First-principles data

Cs7Mg6F19 (space group C2/m)
functional: r²SCAN
mean Bader charge on cesium atoms: 0.92 e
mean Bader charge on magnesium atoms: 1.79 e
mean Bader charge on fluorine atoms: -0.90 e

CsRbZn2Sb2 (space group P-3m1)
functional: r²SCAN+rVV10
mean Bader charge on cesium atoms: 0.72 e
mean Bader charge on rubidium atoms: 0.75 e
mean Bader charge on zinc atoms: 0.18 e
mean Bader charge on antimony atoms: -0.91 e

CsCl-type LiMg
functional: r²SCAN
mean Bader charge on lithium atoms: 0.83 e
mean Bader charge on magnesium atoms: -0.83 e

C3H10ClNO3 (space group P212121)
functional: r²SCAN+rVV10
mean Bader charge on carbon atoms: 0.66 e
mean Bader charge on hydrogen atoms: 0.36 e
mean Bader charge on oxygen atoms: -1.23 e
mean Bader charge on nitrogen atoms: -1.17 e
mean Bader charge on chlorine atoms: -0.75 e